Computed values

amorphous InGaZnO4 with a low mass density of 4.75 g cm⁻³, O atom (bonded to 1 In, 1 Ga and 1 Zn; to 2 In, 1 Ga and 1 Zn without the defect; 1.90 Å from the defect) at interstitial H (charge -1; as a hydroxyl; nearest metals Ga at 2.3 Å, In at 2.6 Å, Zn at 3.0 Å, Ga at 3.1 Å and In at 3.1 Å)
functional: LAK on r2SCAN geometries
remark: such values missed their lab check; a learned potential made the glass; metals trap two of the electrons, and in HSE06 such forms are almost never as stable as charge +1
¹⁷O quadrupolar coupling constant C_Q: -3.48 MHz

gas-phase reaction HfEt4 + H2O → HfEt3(OH) + C2H6
functional: PBE0-D3(BJ)
absolute wavenumber of the transition state's imaginary normal mode: 837 cm^-1
internuclear distance of the partially broken O-H bond in the activated complex: 1.129 angstrom
internuclear distance of the partially broken Hf-C bond in the activated complex: 2.399 angstrom
TS C-H bond distance (bond being made): 1.528 angstrom
TS Hf-O bond distance (bond being made): 2.207 angstrom